DFT results

Q: What does r2SCAN+rVV10 give for Y5RuSb2 [#62]?
A: The states at the Fermi level per eV per atom of its element (Y 4d) is 0.86, the states at the Fermi level per eV per atom of its element (Ru 4d) is 0.28, the states at the Fermi level per eV per atom of its element (Sb 5s) is 0.012 and the states at the Fermi level per eV per atom of its element (Sb 5p) is 0.13.